Calculated properties

V_O near the a-HfO2/a-In2O3 interface (6.5 Å into the amorphous In2O3 from interface 2, at a site bonded to 4 In) was studied in HISS (remark: one site in one model; one charge is only metastable; the glass itself may hold the carrier; not converged with the cell's size; a lower structure may be missing; the same calculation in HSE06 missed its lab check), where its thermodynamic transition level ε(+2/+1) relative to the valence band maximum of amorphous In2O3 equals 3.39 eV and its thermodynamic transition level ε(+2/0) relative to the valence band maximum of amorphous In2O3 equals 3.02 eV.